## Sn2GeSeTe2 in P3m1, (11-20) surface, 8.7 Å film
DFT-PBE results
average nearest-neighbour interatomic distance: 2.803 angstrom
slab thickness between the outermost nuclei: 6.792 angstrom
minimum atomic pair distance r_min: 2.611 angstrom